DFT results

* hexagonal Ge₃LaPt₆Si (P6̄m2, No. 187), Au incorporated on the Pt sublattice (Au_Pt) (11-fold site), on 1 of 18 sublattice sites: HSE06 substitution energy E_sub 1.50 eV
* monoclinic Au₂Ni(001) surface (C2/m, No. 12), 13.4 Å thick film: r²SCAN net magnetic moment μ 0.21 μB per atom
* cubic Cu₇LaO₁₂ (Im3̄, No. 204), Zn incorporated on the Cu sublattice (Zn_Cu) (6-fold site), on 1 of 14 sublattice sites: PBEsol substitution energy E_sub -1.16 eV
* tetragonal Al₄Pt₂RhRu (P4mm, No. 99), neutral Al-site vacancy (V_Al) (next to 8 Pt), 32-atom host supercell: TM N(E) within ~0.4 eV of E_F 0.296 states/eV per atom
* monoclinic La₅Sb₆Y (C2/m, No. 12): r²SCAN formation enthalpy -1.51 eV/atom
* monoclinic As₇Ga₈Sb (Pm, No. 6), neutral antisite As on the Ga sublattice (As_Ga) (site 4 of 8), 32-atom host supercell: HISS calculated maximum gap around the Fermi energy 0.659 eV, calculated E_gap (HOMO-LUMO) 0.659 eV
* monoclinic Ba₂Br₂CN₂ (C2/m, No. 12), neutral Ba-site vacancy (V_Ba), 28-atom host supercell: r²SCAN calculated maximum gap around the Fermi energy 4.059 eV, calculated E_gap (HOMO-LUMO) 0.041 eV
* B2 RuAl (Pm-3m), Mo substituting for Ru, 1 in 16: HSE06 N(E) within ~0.4 eV of E_F 0.406 states/eV per atom
* PdAl2 (Fm-3m), (110) surface, 18.7 Å film: HSE06 N(E) within ~0.2 eV of E_F 0.317 states/eV per atom
* trigonal Hf₂S₇SeSn₂ (P3m1, No. 156), In incorporated on the Sn sublattice (In_Sn) (next to 6 S), on 1 of 6 sublattice sites: PET-OMat-S (machine-learned potential) (remark: doubtful: it includes the strain energy of another functional's geometry) substitution energy E_sub 0.65 eV
* PdAl4Si (R-3m), (11-20) surface, 4.2 Å film: r²SCAN calculated energy gap 0.00 eV
* orthorhombic Ir₂Rh(001) surface (Immm, No. 71), 16.2 Å thick film: r²SCAN mean nearest-neighbour distance 2.643 angstrom, film thickness measured between the outermost atomic centers 14.60 angstrom, shortest interatomic distance d_min 2.577 angstrom
* triclinic Al₆As₅B₂N₂P (P1, No. 1): PBEsol (remark: doubtful: it relaxed to a cell whose proportions differ from the given one's by over 8%) energy of mixing ΔE_mix (reference states: Al₃BNP₃ and Al₃BNAs₃, both in space group Cm) -8.280 meV per atom
* MgCu2V2O8 (C2/m), P substituting for O (next to 2 Cu and 1 V), 1 in 16: PBEsol (remark: not the ground state) substitution energy E_sub 3.37 eV
* trigonal GeNiPd (P31m, No. 157), Sn incorporated on the Ge sublattice (Sn_Ge) (next to 6 Ni and 3 Pd), on 1 of 9 sublattice sites: PET-OMAD-S (machine-learned potential) substitution energy E_sub 0.91 eV
* Fe2Co3 (I4/mmm): WC N(E) within ~0.4 eV of E_F 0.908 states/eV per atom, spin polarisation near the Fermi level -58.36 %, largest local magnetic moment (spin contribution) 2.585 μ_B